At the r2SCAN+rVV10 level, ordered WSe1.25Te0.75 (P3m1, trigonal) (uniaxial strain ε = +3% along [1-100]) shows a volume per atom of 23 Å^3/atom.
At the DFT (PBEsol) level, CsKLi2Te2 (P4mm) shows a volume per atom of 32 Å^3/atom.